Compound & Space group & Theory & Result \\
\hline
Na2Au3TlAs2 & No. 166 & r2SCAN & electric field gradient V_zz at Au -35.1 ×10²¹ V/m²; Au-site field-gradient asymmetry parameter 0.19; modulus of the gold nuclear quadrupole coupling e²Qq/h 465 MHz; highest nuclear quadrupole resonance frequency of gold 234 MHz; electric field gradient V_zz at Tl 0.50 ×10²¹ V/m² \\
SrLa2MgIr & No. 123 & r2SCAN & electric field gradient V_zz at La -8.75 ×10²¹ V/m²; La-site field-gradient asymmetry parameter 0.31 \\
LaIrSn3 & No. 107 & r2SCAN & electric field gradient V_zz at La 0.01 ×10²¹ V/m²; electric field gradient V_zz at Ir -8.59 ×10²¹ V/m²; Ir-site field-gradient asymmetry parameter 0.00; modulus of the iridium nuclear quadrupole coupling e²Qq/h 170 MHz; highest nuclear quadrupole resonance frequency of iridium 84.8 MHz \\
Zr2RhIr3Si4 & No. 115 & r2SCAN & electric field gradient V_zz at Rh 0.40 ×10²¹ V/m² \\
Hf4Ir2In5 & No. 10 & r2SCAN & electric field gradient V_zz at Ir 30.4 ×10²¹ V/m²; Ir-site field-gradient asymmetry parameter 0.62; modulus of the iridium nuclear quadrupole coupling e²Qq/h 599 MHz; highest nuclear quadrupole resonance frequency of iridium 318 MHz \\
HgZnS2 & No. 26 & r2SCAN & electric field gradient V_zz at Hg -6.48 ×10²¹ V/m²; Hg-site field-gradient asymmetry parameter 0.37; modulus of the mercury nuclear quadrupole coupling e²Qq/h 60.6 MHz; highest nuclear quadrupole resonance frequency of mercury 31.0 MHz \\
BaAu2SnSe4 & No. 20 & r2SCAN+rVV10 & electric field gradient V_zz at Au -41.2 ×10²¹ V/m²; Au-site field-gradient asymmetry parameter 0.20 \\
MgPdIr2O6 & No. 65 & r2SCAN & electric field gradient V_zz at Ir 11.2 ×10²¹ V/m²; Ir-site field-gradient asymmetry parameter 0.88 \\
SrIr2Zn3 & No. 191 & r2SCAN & electric field gradient V_zz at Ir -18.4 ×10²¹ V/m²; Ir-site field-gradient asymmetry parameter 0.73; modulus of the iridium nuclear quadrupole coupling e²Qq/h 364 MHz; highest nuclear quadrupole resonance frequency of iridium 197 MHz \\
Ca3Rh2Pt2Ge4 & Immm & r2SCAN & electric field gradient V_zz at Pt 33.0 ×10²¹ V/m²; Pt-site field-gradient asymmetry parameter 0.08 \\
Ba2Pt6SnB & R-3m & r2SCAN & electric field gradient V_zz at B 0.11 ×10²¹ V/m²; modulus of the boron nuclear quadrupole coupling e²Qq/h 0.106 MHz; highest nuclear quadrupole resonance frequency of boron 0.053 MHz \\
FeNiRh2Pt & P21/m & r2SCAN & electric field gradient V_zz at Pt -1.06 ×10²¹ V/m²; Pt-site field-gradient asymmetry parameter 0.68 \\
Ca2Rh3PtSb4 & P-4m2 & r2SCAN & electric field gradient V_zz at Pt 4.31 ×10²¹ V/m²; Pt-site field-gradient asymmetry parameter 0.00 \\
CaIrSiN & P4/nmm & r2SCAN & electric field gradient V_zz at Ir 34.1 ×10²¹ V/m²; Ir-site field-gradient asymmetry parameter 0.00 \\
VRuIr & No. 63 & r2SCAN & electric field gradient V_zz at Ir 7.32 ×10²¹ V/m²; Ir-site field-gradient asymmetry parameter 0.42; modulus of the iridium nuclear quadrupole coupling e²Qq/h 144 MHz; highest nuclear quadrupole resonance frequency of iridium 74.3 MHz \\
Pd5Cu2Au & I4/mmm & r2SCAN & electric field gradient V_zz at Au -4.57 ×10²¹ V/m²; Au-site field-gradient asymmetry parameter 0.00; modulus of the gold nuclear quadrupole coupling e²Qq/h 60.4 MHz; highest nuclear quadrupole resonance frequency of gold 30.2 MHz \\
Nb2Co2Au & No. 127 & r2SCAN & electric field gradient V_zz at Au 21.5 ×10²¹ V/m²; Au-site field-gradient asymmetry parameter 0.00; modulus of the gold nuclear quadrupole coupling e²Qq/h 284 MHz; highest nuclear quadrupole resonance frequency of gold 142 MHz \\
Li3AuHg2In3 & No. 189 & r2SCAN & electric field gradient V_zz at Au 11.5 ×10²¹ V/m²; Au-site field-gradient asymmetry parameter 0.00; modulus of the gold nuclear quadrupole coupling e²Qq/h 151 MHz; highest nuclear quadrupole resonance frequency of gold 75.7 MHz; electric field gradient V_zz at Hg 33.6 ×10²¹ V/m² \\
Zr3Ti2Ir3 & No. 193 & r2SCAN & electric field gradient V_zz at Ir 5.00 ×10²¹ V/m²; Ir-site field-gradient asymmetry parameter 0.24; modulus of the iridium nuclear quadrupole coupling e²Qq/h 98.6 MHz; highest nuclear quadrupole resonance frequency of iridium 49.8 MHz \\
Ti2Pt2Cu2InAl & No. 115 & r2SCAN & electric field gradient V_zz at Pt 7.82 ×10²¹ V/m²; Pt-site field-gradient asymmetry parameter 0.38 \\
SrMg2PtAu & No. 107 & r2SCAN & electric field gradient V_zz at Pt -18.9 ×10²¹ V/m²; Pt-site field-gradient asymmetry parameter 0.00; electric field gradient V_zz at Au -26.4 ×10²¹ V/m²; Au-site field-gradient asymmetry parameter 0.00 \\
Sr2NiIrO6 & No. 1 & r2SCAN+U & electric field gradient V_zz at Ir 1.49 ×10²¹ V/m²; Ir-site field-gradient asymmetry parameter 0.54 \\
La5Ir2Sn2 & Cmce & r2SCAN & electric field gradient V_zz at Ir -35.2 ×10²¹ V/m²; Ir-site field-gradient asymmetry parameter 0.44; modulus of the iridium nuclear quadrupole coupling e²Qq/h 695 MHz; highest nuclear quadrupole resonance frequency of iridium 359 MHz \\
YAuBi2 & No. 129 & r2SCAN+rVV10 & electric field gradient V_zz at Au -4.19 ×10²¹ V/m²; Au-site field-gradient asymmetry parameter 0.00; modulus of the gold nuclear quadrupole coupling e²Qq/h 55.4 MHz; highest nuclear quadrupole resonance frequency of gold 27.7 MHz \\